ZnAl$_{2}$GeN$_{4}$ [I$\bar{4}$2m]
functional: strained cells' stresses (r2SCAN)
AMSET input longitudinal modulus: 356 GPa

CsBe2(BO3)F2 [R32]
functional: r2SCANh
optical permittivity ε$_{opt}$: 2.21
lowest optical phonon frequency at Γ: 70 cm⁻¹
top of the phonon spectrum at Γ with the LO–TO correction applied: 1396 cm⁻¹

KLi2P [P6/mmm]
functional: DFT-HSE06
calculated bandgap: 0.44 eV

La4Co3O9 [Pnma]
functional: Meep, on r2SCAN+U with the gap of HSE06
wire-grid extinction ratio (ER) at λ = 365 nm: 0.1 dB
wire-grid transmission for the passed polarisation at 365 nm: 96 %

Y$_{3}$Cu$_{2}$In$_{3}$ [P$\bar{6}$2m]
functional: r2SCAN+rVV10, for the best-conducting or the mean polarisation
remark: above a zero of ε1 at 2.20 eV that is too damped to count
first plasmon energy E$_{p}$ (best-conducting or mean polarisation): 12.84 eV

Bi$_{4}$Ta$_{2}$O$_{11}$ [P$\bar{1}$]
functional: DFT-HSE06
total (electronic + ionic) dielectric constant: 63.3

CaCu$_{6}$Ge$_{2}$ [R$\bar{3}$m]
functional: DFT-r2SCAN
volume per atom: 15.6 Å3/atom

Hf$_{2}$AlC MAX phase
functional: DFT (LDA)
formation enthalpy: -0.74 eV atom⁻¹

LiMgAg$_{4}$ [C2/m]
functional: DFT-r2SCAN
shear modulus: 19 GPa
Young's modulus E: 51 GPa

Tb$_{2}$RhAl$_{3}$(11$\bar{2}$3) [R$\bar{3}$m]
functional: DFT-r2SCAN
surface energy: 1.41 J m-2

Sc$_{2}$WO$_{6}$ [P4$_{2}$/mnm]
functional: DFT-r2SCAN
phononic thermal conductivity κ$_{ph}$ parallel to the crystallographic a axis at 300 K from the BTE at the r2SCAN level: 10.46 W/mK
r2SCAN lattice thermal conductivity κ$_{L}$ in the b direction at 300 K from the phonon Boltzmann equation: 10.46 W/mK
lattice contribution to the c-axis thermal conductivity at 300 K from Boltzmann transport theory at the r2SCAN level: 9.48 W/mK
thermal-conductivity-weighted median phonon mean free path at 300 K from r2SCAN BTE calculations: 52.5 nm
average lattice thermal conductivity κ$_{L}$ at 300 K without isotope scattering (Boltzmann transport equation, r2SCAN): 10.18 W/mK
four-phonon scattering fraction for heat-carrying modes at 300 K from the Boltzmann transport equation with r2SCAN: 7.3 %

CaZn$_{2}$Ge$_{2}$ [I4/mmm]
functional: Meep, on r2SCAN+rVV10
wire-grid extinction ratio (ER) at λ = 193 nm: 12.1 dB
wire-grid transmission for the passed polarisation at 193 nm: 30 %

rhombohedral KP₃Zn₄ [R3̄m]
functional: DFT-r2SCAN
total magnetic moment per atom: 0.00 μB/atom

VW7 [R-3m]
functional: DFT-r2SCAN
formation enthalpy: -0.05 eV atom⁻¹

MgZnTe$_{2}$ [P$\bar{4}$m2]
functional: an independent-particle absorption spectrum (r2SCAN+rVV10, shifted to HSE06's gap)
calculated energy of the absorption threshold above the fundamental gap: 0.04 eV
birefringence at 589 nm: 0.015
RI at 589 nm: 2.69

GaAlP$_{2}$ [P$\bar{4}$m2]
functional: DFT-r2SCAN
phononic thermal conductivity κ$_{ph}$ parallel to the crystallographic a axis at 300 K from the BTE at the r2SCAN level: 57.21 W/mK
r2SCAN lattice thermal conductivity κ$_{L}$ in the b direction at 300 K from the phonon Boltzmann equation: 57.21 W/mK
lattice contribution to the c-axis thermal conductivity at 300 K from Boltzmann transport theory at the r2SCAN level: 43.25 W/mK
thermal-conductivity-weighted median phonon mean free path at 300 K from r2SCAN BTE calculations: 323.0 nm
average lattice thermal conductivity κ$_{L}$ at 300 K without isotope scattering (Boltzmann transport equation, r2SCAN): 54.04 W/mK
four-phonon scattering fraction for heat-carrying modes at 300 K from the Boltzmann transport equation with r2SCAN: 5.8 %

ZrGe$_{2}$O$_{6}$ [P$\bar{3}$1m]
functional: DD-r2SCANH with spin-orbit coupling
DD-r²SCANH E$_{g}$(min. direct) − E$_{g}$(fundamental): 0.18 eV

Ga$_{4}$S [I4/m]
functional: r2SCAN+rVV10
total magnetic moment per atom: 0.00 μB/atom

Lu$_{2}$O$_{3}$ [Ia$\bar{3}$], temperature: 295
functional: Boltzmann equation in r2SCAN
direction-averaged lattice contribution to the thermal conductivity at 295 K from Boltzmann transport theory at the r2SCAN level: 14.09 W/mK
lowest directional κ$_{L}$ at 295 K (r2SCAN, phonon BTE): 14.09 W/mK
κ$_{L}$ anisotropy (max/min) at 295 K from the r²SCAN phonon BTE: 1.00
⟨Γ/ω⟩ (phonon BTE, r2SCAN, 295 K): 1.23 %
wave-like tunneling fraction of the lattice thermal conductivity at 295 K from the Boltzmann transport equation with r2SCAN: 7.52 %

Ca$_{3}$(BO$_{3}$)$_{2}$ [R$\bar{3}$c]
functional: r2SCAN0
total (electronic + ionic) dielectric constant: 9.6

FeB-type TiSi [Pnma]
functional: phonons alone in r2SCAN, at 300 K
electron mean free path λ at 300 K (r2SCAN, with any SOC correction): 16.0 nm
r2SCAN electron-phonon resistivity at 300 K, SOC-corrected where applicable: 20.86 μΩ-cm

LaCu2In2 [C2/m], (010) surface
functional: r2SCAN+rVV10
work function Φ: 3.87 eV

Zr3TiN4 [R-3m]
functional: DFT-r2SCAN
plasma energy (minimum over polarisation directions): 6.99 eV
plasma frequency anisotropy ω$_{p}$,mid/ω$_{p}$,max along the principal axes: 0.97
solar absorptance of a flat surface: 15 %
daylight transmittance at a film thickness of 10 nm: 66 %
negative of the ratio of the real to the imaginary part of the permittivity at 633 nm: 5.95
R(633 nm): 92 %

Zr$_{2}$PTe [R3m]
functional: DFT-r2SCAN
rms Fermi velocity: 5.73 10⁵ m/s
plasma frequency ω$_{p}$ along a: 4.51 eV
b-axis plasma frequency: 4.51 eV
unscreened plasma frequency along c: 4.57 eV